Calculated properties

When Cu₂ZnSiTe₂Se₂ (space group C2, #5) (temperature: 600, bands: hse06, carriers: electrons, doping: 19) is calculated with phonons at Γ and the response to a field (r2SCAN), the low-frequency dielectric constant used as input to AMSET is 11.8 and the effective polar phonon frequency in energy units is 27 meV.

When calcium cadmium oxide (Ca₃CdO₄) (space group Cmmm, #65) is calculated with phonons at Γ and the response to a field (r2SCAN+rVV10), the low-frequency dielectric constant used as input to AMSET is 14.2 and the effective polar phonon frequency in energy units is 66 meV.